Computed values

transition-state theory on optB88-vdW//r²SCAN+rVV10 (no better than guessing on published processes) predicts that the initial uptake of tricarbonyl(trimethylenemethane)ruthenium after the inhibitor acetylacetone (enol) (100 Pa; a layer with a one-molecule gap in each cell wherever it stays) on clean (0001) surface of ruthenium versus AlN(0001) with 3/4 ML of NH2 and 1/4 ML of NH3 bound atop the surface Al atoms (precursor at 10 Pa) (remark: r2SCAN+rVV10 missed its lab check on sticking probabilities; first steps on ideal surfaces, not a film's selectivity; this approach missed its lab check on selectivity; uptake on AlN may be too low; uptake on Ru(0001) is rough) has a log10 of the Ru(0001)/AlN uptake rate ratio at 150 °C of 16.8, a log10 of the Ru(0001)/AlN uptake rate ratio at 250 °C of 13.9 and a log10 of the Ru(0001)/AlN uptake rate ratio at 350 °C of 11.6.